formula & system & theory & remark & (+2/0) charge transition level above the VBM of amorphous In2O3 [eV] \\
\hline
an O vacancy near the interface of amorphous HfO2 on amorphous In2O3 & 1.3 Å into the amorphous In2O3 from interface 1 & TASK & one site in one model; one charge is only metastable; the glass itself may hold the carrier; a nearby site is lower; a lower state of another sort isn't counted; a lower structure may be missing; the same calculation in HSE06 missed its lab check & 2.57 \\